First-principles data

The (1-23) surface of Ge3Si13 (P1, no. 1) (terminated by Ge2Si6 over GeSi7, from the bulk band edges) was studied in r2SCAN, where its electron affinity equals 4.30 eV.

Within r2SCAN, the (001) surface of HfN2Zn (I41/amd, no. 141) (terminated by N over ZnHf, from the bulk band edges) is found to have an electron affinity of 2.39 eV.

The (130) surface of Ca4GeSe5 (I4) (ending in Ca4GeSe5 over Ca4GeSe5, from the bulk band edges) was studied in r²SCAN+rVV10, where its electron affinity equals 2.34 eV.

Within HSE06, the (001) surface of CaCrCuS3 (P21/m, no. 11) (terminated by S over S and Cr, from the bulk band edges) is found to have an electron affinity of 4.13 eV.

The (102) surface of CuLaOSe (P4/nmm, no. 129) (terminated by CuO over Se, from the bulk band edges) was studied in r2SCAN, where its electron affinity equals 2.07 eV.

The (110) surface of Ga2SnTe (I-42d, no. 122) (terminated by Ga2SnTe over Ga2SnTe, from the bulk band edges) was studied in r²SCAN+rVV10, where its electron affinity equals 4.22 eV.

Within HSE06, the (100) surface of CuS2ScSeSn (Cmcm, no. 63) (terminated by CuS2ScSeSn over CuS2ScSeSn, from the bulk band edges) is found to have an electron affinity of 3.99 eV.

The (110) surface of Cd2ZnSe2S (Cmc21) (ending in ZnS over CdSe, from the bulk band edges) was studied in r²SCAN+rVV10, where its electron affinity equals 4.57 eV.

Within HSE06, the (001) surface of YScS3 (Pnma) (ending in 2 S over S, from the bulk band edges) is found to have an electron affinity of 3.83 eV.

Within HSE06, the (001) surface of Ca3Cl2Cu2O4 (I4/mmm, no. 139) (terminated by Cl over Ca, from the bulk band edges) is found to have an electron affinity of 4.10 eV.

Within r2SCAN, the (010) surface of MoO6W (Amm2, no. 38) (terminated by a half-occupied layer of O over WMoO2, from the bulk band edges) is found to have an electron affinity of 6.18 eV.

Within HSE06, the (100) surface of perovskite NdO3Ti (terminated by 2 O over Nd, from the bulk band edges) (remark: 4f levels left out) is found to have an electron affinity of 1.77 eV.

Within r2SCAN, the (111) surface of BiO4Y (P2/c, no. 13) (terminated by a half-occupied layer of O over O, a half-occupied layer of O and O, from the bulk band edges) is found to have an electron affinity of 5.87 eV.

The (210) surface of AlBaGaTe4 (P4/nbm, no. 125) (terminated by BaTe (out of BaGaAlTe2) over Te, GaAlTe (out of BaGaAlTe2) and Te, from the bulk band edges) was studied in HSE06, where its electron affinity equals 2.99 eV.

The (210) surface of Ca6O8Ru (Fm-3m, no. 225) (terminated by O over Ca2RuO2, from the bulk band edges) was studied in r2SCAN, where its electron affinity equals 2.59 eV.

Within r²SCAN+rVV10, the (131) surface of NiPSe3 (C2/m) (ending in P over Ni2Se6, from the bulk band edges) is found to have an electron affinity of 4.51 eV.

The (110) surface of Ag2GeHgS3Se (Cm, no. 8) (terminated by a half-occupied layer of Hg over S, from the bulk band edges) was studied in r2SCAN, where its electron affinity equals 5.07 eV.

Within HSE06, the (11-23) surface of Ir3LaSi7 (R-3c, no. 167) (terminated by Si over La, from the bulk band edges) is found to have an electron affinity of 2.84 eV.

The (11-1) surface of AsS2 (P21, no. 4) (terminated by S over AsS, from the bulk band edges) was studied in HSE06, where its electron affinity equals 3.92 eV.

Within r²SCAN+U, the (001) surface of Nb2NiO6 (P42/mnm, no. 136) (terminated by a half-occupied layer of NiO2 over NbO2, from the bulk band edges) is found to have an electron affinity of 3.74 eV.

The (010) surface of natrolite (Na2Al2Si3O10·2H2O) (terminated by H over AlO, from the bulk band edges) was studied in r2SCAN, where its electron affinity equals 2.44 eV.

The (001) surface of CuO6PtSr3 (C2/c, no. 15) (terminated by Sr over O, from the bulk band edges) was studied in r2SCAN, where its electron affinity equals 2.30 eV.

Within r2SCAN, the (010) surface of CoP2 (P21/c, no. 14) (terminated by P over Co, from the bulk band edges) is found to have an electron affinity of 5.07 eV.

The (01-12) surface of Ru3Sb2Zr2 (R3m, no. 160) (terminated by a half-occupied layer of Ru over 2 Zr, from the bulk band edges) was studied in r2SCAN, where its electron affinity equals 2.61 eV.

The (11-20) surface of wurtzite TeZn (P63mc, no. 186) (terminated by TeZn over TeZn, from the bulk band edges) was studied in r²SCAN+rVV10, where its electron affinity equals 3.39 eV. When TeZn (zincblende, F-43m) is measured, the electron affinity is 3.53 eV (300 K).

The (20-1) surface of CaO4Sr (C2/m, no. 12) (terminated by O over Ca, from the bulk band edges) was studied in r2SCAN, where its electron affinity equals 1.71 eV.

Within r²SCAN+U, the (100) surface of F2MnNiO2 (P2/c, no. 13) (terminated by a half-occupied layer of F over a half-occupied layer of Ni, a half-occupied layer of F and O, from the bulk band edges) is found to have an electron affinity of 6.07 eV.

The (001) surface of Cl3CuRb (C2/c, no. 15) (terminated by Cl over Rb, from the bulk band edges) was studied in HSE06, where its electron affinity equals 4.28 eV.

Within r2SCAN, the (010) surface of monoclinic CuNb2O6 (terminated by a half-occupied layer of Cu over O, O, Nb, O, O, Nb, O, O and Cu, from the bulk band edges) is found to have an electron affinity of 5.56 eV.

The (111) surface of Sr2CoTaO6 (Fm-3m) (ending in half a plane of Co over SrO3, from the bulk band edges) was studied in HSE06, where its electron affinity equals 1.91 eV.

The (110) surface of Ga2P4Sr3 (C2/c, no. 15) (terminated by Sr over P, from the bulk band edges) was studied in r2SCAN, where its electron affinity equals 1.65 eV.

Within HSE06, the (10-1) surface of CaO11P4 (P21/c, no. 14) (terminated by a half-occupied layer of O over a half-occupied layer of O and PO, from the bulk band edges) is found to have an electron affinity of 2.40 eV.